substitutional Ta on the Mo site in freestanding 2H-MoSe<sub>2</sub> monolayer by HSE06 hybrid DFT (remark: a lower bound, as the guest's own compounds aren't counted; not checked against measurements) -> formation energy at q = 0 under molybdenum-rich conditions with body-centered cubic tantalum as the Ta source -0.33 eV, formation energy at q = 0 under selenium-rich conditions with body-centered cubic tantalum as the Ta source -2.64 eV
Ti_W with adjacent adsorbed H in monolayer 2H-WS<sub>2</sub> without substrate by r²SCAN+rVV10 (remark: the same atoms are lower as another defect; a lower bound, as the guest's own compounds aren't counted; not checked against measurements) -> formation energy in the neutral charge state (W-rich limit, μ_Ti from hcp Ti, μ_H from H<sub>2</sub> gas) -0.20 eV, formation energy in the neutral charge state (S-rich limit, μ_Ti from hcp Ti, μ_H from H<sub>2</sub> gas) -2.75 eV
S monovacancy in 4% biaxially tensile-strained freestanding single-layer 2H-MoS<sub>2</sub> by rev-vdW-DF2 (remark: not checked against measurements) -> formation energy of the neutral defect relative to α-S 3.29 eV, neutral defect formation energy (Mo-rich) 2.02 eV, neutral defect formation energy (S-rich) 3.29 eV
h-BN (monolayer, free-standing), defect: Ta_B by rev-vdW-DF2 (remark: depends on the cell's size; a lower bound, as the guest's own compounds aren't counted; not checked against measurements) -> formation energy at q = 0 under boron-rich conditions with body-centered cubic tantalum as the Ta source 6.52 eV, formation energy at q = 0 under nitrogen-rich conditions with body-centered cubic tantalum as the Ta source 3.97 eV
Mn_W with adjacent adsorbed H in monolayer 2H-WSe<sub>2</sub> without substrate by HSE06 hybrid DFT (remark: the same atoms are lower as another defect; a hybrid suits the metal reservoir poorly; a lower bound, as the guest's own compounds aren't counted; not checked against measurements) -> formation energy when neutral (W-rich, with Mn from α-Mn and H from H2 gas) 2.39 eV, formation energy when neutral (Se-rich, with Mn from α-Mn and H from H2 gas) 0.44 eV
S adatom on a freestanding 2H-MoTe<sub>2</sub> monolayer by rev-vdW-DF2 (remark: not checked against measurements) -> formation energy of the neutral defect relative to α-S 0.97 eV
Sb_Ge substitutional impurity in free-standing monolayer GeS with a puckered honeycomb lattice by HSE06 hybrid DFT (remark: not checked against measurements) -> formation energy when neutral (from solid Sb and diamond-structure Ge) 1.15 eV
Zn_Ga point defect in suspended monolayer GaS by rev-vdW-DF2 (remark: a lower bound, as the guest's own compounds aren't counted; not checked against measurements) -> formation energy of the neutral defect (Ga-rich, Zn from hcp Zn) 0.93 eV, formation energy of the neutral defect (S-rich, Zn from hcp Zn) -0.35 eV
Mo_W point defect in 1L Janus WSSe (2H), free-standing by r²SCAN+rVV10 (remark: not checked against measurements) -> formation energy of the neutral defect, referenced to bcc Mo and bcc W -0.35 eV
single O<sub>2</sub>-for-Se substitution in freestanding 1L GaSe by rev-vdW-DF2 (remark: a lower bound, as the guest's own compounds aren't counted; not checked against measurements) -> E<sub>f</sub> (q = 0, Ga-rich, μ_O from O<sub>2</sub> gas) -4.91 eV, E<sub>f</sub> (q = 0, Se-rich, μ_O from O<sub>2</sub> gas) -3.85 eV
isolated Hf adatom on an unsupported InSe monolayer by HSE06 hybrid DFT (remark: the same atoms are lower as another defect; not checked against measurements) -> E<sub>form</sub> of the neutral defect relative to bulk hcp Hf 2.02 eV
Sb adsorbed on free-standing monolayer 1T-PtS<sub>2</sub> by HSE06 hybrid DFT (remark: a hybrid suits the metal reservoir poorly; not checked against measurements) -> uncharged defect formation energy with solid antimony as the reservoir 1.77 eV